DFT results

At the r²SCAN+rVV10 level, tetrakis(ethylmethylamido)hafnium adsorbed on a full inhibitor layer of ethanol (bound by EtOH → C2H5O* + ½ H2; 5.7 per nm²) on Ru(0001) (clean surface) (1.57 nm² cell) shows a closest-contact distance r_min from adsorbate H to inhibitor H of 2.08 Å, a precursor Hf height relative to the top of the undisturbed layer (highest heavy atom) of 3.8 Å and an adsorbate net charge from Bader analysis of 0.01 e.

At the r²SCAN+rVV10 level, Mo(C6H6)2 adsorbed on a full inhibitor layer of acetylacetone (enol) (bound by Hacac → C5H7O2* + ½ H2; 3.4 per nm²) on clean TiN(100) (1.78 nm² cell) (remark: its electronic state is in doubt) shows a closest-contact distance r_min from adsorbate H to inhibitor H of 2.20 Å, a precursor Mo height relative to the top of the undisturbed layer (highest heavy atom) of 3.7 Å and an adsorbate net charge from Bader analysis of 0.00 e.

At the r²SCAN+rVV10 level, tricarbonyl(cycloheptatriene)molybdenum adsorbed on a full inhibitor layer of trimethoxy(propyl)silane (bound by Si(nPr)(OMe)3 → SiC5H13O2* + CH2O* + ½ H2; 2.0 per nm²) on W(110) (clean surface) (1.48 nm² cell) shows a closest-contact distance r_min from adsorbate H to inhibitor H of 1.99 Å, a precursor Mo height relative to the top of the undisturbed layer (highest heavy atom) of 0.7 Å and an adsorbate net charge from Bader analysis of -0.07 e.